DFT results

[PBEsol+D3(BJ)] Ga2S2Te in I41md, #109, Se_Te center, 1 in 6 (remark: doubtful: it includes the strain energy of another functional's geometry): substitutional energy = -0.3 eV
[r²SCAN+rVV10] Li2BrI in Cm, #8, Se_Br center (site 1 of 2), 1 in 12 (remark: doubtful: it includes the strain energy of another functional's geometry): substitutional energy = 3.0 eV